First-principles data

Q: What does r²SCAN give for ordered Hf0.25Zr0.25Ti0.5N (space group I4/mmm)?
A: The density of states within about 0.2 eV of the Fermi energy is 0.406 states/eV per atom.

Q: What does GGA-PBEsol give for ZrWSi (space group Ima2)?
A: The density of states within about 0.2 eV of the Fermi energy is 0.553 states/eV per atom, the shear modulus (VRH average) is 106.0 GPa, the E_VRH is 270.1 GPa, the intraband plasma frequency ωp (isotropic average) is 2.576 eV, the ρ × λ (directional average) is 26.50 10⁻¹⁶ Ω m² and the ν (Hill average) is 0.274.